Simulation summary

In the lab, O2Si (P42/mnm) shows a formation enthalpy of -874.4 kJ/mol (stishovite, 298 K). Calculations on stishovite (O2Si) [P42/mnm, no. 136] with PBE yield an energy of formation of -2.56 eV/atom.